First-principles data

CF₃COOH/NiSi(010) adsorption system, bare substrate, Pnma axes with b < a and b < c, adsorbed without dissociation, 0.89/nm² / rev-vdW-DF2 (remark: not checked against measurements; the thin slab distorts; the surface is metastable, as it has a lower form; at best metastable, as a reacted form is lower in r2SCAN+rVV10) / binding energy to the surface (negative if bound): -1.96 eV
second transition state in the aqueous cleavage of the Si-H bond of Si(OSiH3)3-H (a cluster model of silicon's native oxide) by H2F3⁻, 3 further explicit waters, etchant at 1 mol/L, associative path; at this point: Si-F forms and H transfer / ωB97M-V/SMD//B3LYP-D4 / WBI of the Si–H bond to the leaving group: 0.79 / partial charge on the central Si from IAO population analysis: 1.63 e / net atomic charge of the leaving H from IAO population analysis: -0.26 e / Wiberg index of the developing Si···F bond: 0.15
Al adlayer on the Mo(110) surface, periodic surface cell of 1.12 square nanometres / r2SCAN+rVV10//rev-vdW-DF2 (remark: not checked against measurements) / average formation energy per adsorbate at a coverage of 0.9 nm⁻², relative to bulk Al: -0.48 eV / average formation energy per adsorbate at a coverage of 10.7 nm⁻², relative to bulk Al: -0.95 eV / average formation energy per adsorbate at a coverage of 12.5 nm⁻², relative to bulk Al: -0.92 eV / average formation energy per adsorbate at a coverage of 14.3 nm⁻², relative to bulk Al: -0.89 eV
gas-phase reaction cyclo[C(CH2CH3)(SiH3)CHCHCHCH] → cyclo[CH(CH2CH3)CHCHCHCH] + SiH2 / transition-state theory on CCSD(T)//PBE0-D3(BJ) with Lindemann falloff (remark: the same calculation in ωB97M-V missed its lab check on main-group rates) / log10 of the rate constant in s⁻¹ at 300 °C in 100 Pa of N₂: -11.7